Calculated properties

Task: estimate the HSE06 result for a (010) slab of MgCd2ZnO4 (magnesium cadmium zinc oxide) [C2/m, #12] (d_slab = 7.9 Å).
Answer: calculated smallest direct gap 1.165 eV